compound & space group & case & method & computed E_gap [eV] \\
\hline
W4GeSi7 & Pm & +5.4% shear strain between [100] and [010] & LDA & 0.00 \\
Y2VP2O2 & P-6m2 & pressure: 2.5 GPa & r²SCAN & 0.00 \\